First-principles data

| Formula | System | Method | Remark | Energy difference ΔE with respect to F at the surface adsorption site [eV] |
|---|---|---|---|---|
| Si-terminated ZrSi₂(021) with subsurface interstitial F | axes c < a < b, the most weakly bound atom of an adsorbed layer of 4.9 F atoms/nm² (3 per cell), with the others left on the surface, most stable site up to 2.58 Å deep | r2SCAN+rVV10 on rescaled rev-vdW-DF2 geometries | the same calculation in rev-vdW-DF2 missed its lab check on pure metals; metastable, as a structure with another adatom moved lies lower | 2.71 |